First-principles data

compound  space group  case  method  remark  result
tetragonal MgCu2SiTe4  #121  Ga_Si, 1-in-4 replacement  MACE-MPA-0 (machine-learned potential)  -  substitutional energy -0.59 eV
(110)-oriented cubic HfCrRuAl surface  #216  slab thickness = 11.0 Å  r2SCAN+SOC  -  highest spin magnetic moment among all atomic sites 3.540 μ_B; largest magnitude of the atomic orbital moment μL 0.040 μ_B
monoclinic BiSb3S2Se2Te2  #6  -  PET-OMat-S (machine-learned potential)  doubtful: it includes the strain energy of another functional's geometry  mixing enthalpy with respect to P21/m Sb2SSeTe and P21/m Bi2SSeTe 3.926 meV atom⁻¹
Ga6N5Sb  Pm  neutral Ga vacancy (site 4 of 6), 24-atom cell, from the pure elements  r2SCAN+SOC  -  defect formation enthalpy ΔHf 3.98 eV
Fr3Y2LuS6  C2/m  -  HISS  -  computed E_gap 3.39 eV
tetragonal CrMnAs  #129  Ti_Mn, 1-in-8 replacement  DFT (PBEsol)  doubtful  substitutional energy -1.30 eV
CaGa4O7  C2/c  Hg substituting for Ga (site 2 of 2), 1 in 8  PBEsol+D3(BJ)  doubtful: it includes the strain energy of another functional's geometry  substitutional energy 6.14 eV
BaIr2  P4332  (001) surface, 8.4 Å film  DFT (LDA)  -  work function 2.75 eV
monoclinic TiSnTaS6  #8  sheet, 1-layer-thick film  r2SCAN+rVV10+SOC  -  work function 5.68 eV
orthorhombic ScFe2GeC  #63  -  DFT (PBEsol)  doubtful: it relaxed to a cell whose proportions differ from the given one's by over 8%  magnetic moment per atom 0.12 μB per atom
orthorhombic Sn2Pb2GeSTe4  #44  -  DFT (PBEsol)  -  hole effective mass (harmonic mean over directions) 0.087 m_e; 50th-percentile optical transition energy 1.577 eV; mixing enthalpy with respect to Cm Sn2Ge3STe4 and Cm Sn2Pb3STe4 -8.688 meV atom⁻¹
(100)-oriented tetragonal Cs2IrFCl5 surface  #107  slab thickness = 14.2 Å  r2SCAN+D3(BJ)  doubtful: the smearing may have much effect on the result  electron affinity χ 5.97 eV
trigonal Sc3Si5  #157  Sc_i^{0}, Sc-rich environment, 24 atoms per supercell  DFT (PBEsol)  -  defect formation enthalpy ΔHf 1.72 eV
monoclinic NiAu2Sn4  #12  -  SevenNet-0 (machine-learned potential)  -  volume 22.6 A^3/atom
VW8  I4/mmm  (110) surface, 19.9 Å film  DFT (PBEsol)  -  surface energy per unit area 3.52 J/m²
orthorhombic Ba4Ni  #43  H_i^{0}, 30-atom host supercell  DFT (r2SCAN)  -  largest displacement magnitude among host-lattice atoms 0.173 Å